Computed values

Within DFT (r2SCAN), a B_Ta center in anosovite-type Ta3N5 (8f Wyckoff site, 6 N neighbours, mean distance 2.09 Å) is found to have a distance from the B atom to its nearest neighbour, N (charge +4) of 1.45 Å, a displacement of the B atom from the lattice site (charge +4) of 1.05 Å, a distance from the B atom to its nearest neighbour, N (charge -2) of 1.47 Å and a displacement of the B atom from the lattice site (charge -2) of 1.03 Å.
A B_N center in alpha-Si3N4 in P31c (site 2a, first coordination shell 3 × Si, average site–Si distance 1.73 Å) was studied in hybrid DFT (HSE06), where its distance from the B atom to its nearest neighbour, N (charge +1) equals 1.64 Å, its displacement of the B atom from the lattice site (charge +1) equals 0.73 Å, its distance from the B atom to its nearest neighbour, N (charge 0) equals 1.72 Å, its displacement of the B atom from the lattice site (charge 0) equals 0.63 Å, its distance from the B atom to its nearest neighbour, Si (charge -1) equals 1.84 Å and its displacement of the B atom from the lattice site (charge -1) equals 0.04 Å.
A B_Al center in GaAl7N8 in Cm (alloy with ordered site occupancy, 4b crystallographic site with 4 adjacent nitrogen atoms, 1.89 Å away on average) was studied in hybrid DFT (HSE06), where its distance from the B atom to its nearest neighbour, N (charge +2) equals 1.58 Å, its displacement of the B atom from the lattice site (charge +2) equals 0.19 Å, its distance from the B atom to its nearest neighbour, N (charge 0) equals 1.65 Å and its displacement of the B atom from the lattice site (charge 0) equals 0.03 Å.